First-principles data

| formula | system | functional | remark | stable charge with the Fermi level at the VBM of 4H-SiC [e] | stable charge with the Fermi level at the CBM of 4H-SiC [e] |
|---|---|---|---|---|---|
| Si on C's site near the interface of nitrided SiO2 on 4H-SiC(11-20) | 6.8 Å into the 4H-SiC from interface 2, at a site bonded to 4 Si | HISS | one site in one model; shallow levels aren't counted | 1 | 0.00 |
| C dangling bond (backed by three Si) with the C replaced by B, near the interface of Al₂O₃ on 4H-SiC(0001) | 1.1 Å inside 4H-SiC from interface 2, Al₂O₃/4H-SiC on the (0001̄) C face | r2SCAN meta-GGA | one site in one model; shallow levels aren't counted | 1 | -2 |